First-principles data

D022 TiAl3 (space group #139), Pb_Al (site 1 of 2), 1 in every 27 substituted / r²SCAN+rVV10 / substitution energy 1.53 eV
Ti2W7 (space group #164), vanadium dopant on a W site (next to 4 Ti and 10 W), 1 in every 28 substituted / DFT-HSE06 (remark: doubtful: it includes the strain energy of another functional's geometry) / substitution energy 0.19 eV
Zr6GaBi (space group #200), Hg_Ga, 1 in every 4 substituted / GAM (remark: doubtful: it includes the strain energy of another functional's geometry) / substitution energy 1.39 eV
VPt3S4Se4, Fe_Pt (next to 3 S and 3 Se) in a sheet, 1 in every 9 substituted / BLYP (remark: doubtful: it includes the strain energy of another functional's geometry) / substitution energy 0.38 eV
ZrNbAlC (space group #164), Sn_Al, 1 in every 8 substituted / r²SCAN+SOC / substitution energy -0.34 eV
RuB (space group #187), Pt_Ru, 1 in every 18 substituted / DFT-PBEsol / substitution energy 0.79 eV
GeSb3Se6 (space group P1), Bi substituting for Sb (site 2 of 3), 1 in 9 / DFT (LDA) (remark: doubtful: it includes the strain energy of another functional's geometry) / substitution energy -0.53 eV
kesterite Cu2ZnGeS4, Pb_Cu (site 1 of 2), 1 in every 8 substituted / SCAN (remark: doubtful: it includes the strain energy of another functional's geometry) / substitution energy 2.49 eV
YRu2CP (space group C2/c), La substituting for Y, 1 in 6 / AM05 (remark: doubtful: it includes the strain energy of another functional's geometry) / substitution energy 0.41 eV
A15 Ta3Au (space group Pm-3n), Nb substituting for Ta, 1 in 24 / optB88-vdW (remark: doubtful: it includes the strain energy of another functional's geometry) / substitution energy -0.08 eV
Co3CuAl4 (space group P4/mmm), Ga substituting for Al (13-fold site), 1 in 16 / MACE-MPA-0 (machine-learned potential) / substitution energy 0.59 eV
delafossite PdCoO2 (space group #166), Na_Pd, 1 in every 7 substituted / DFT-PBEsol / substitution energy -0.43 eV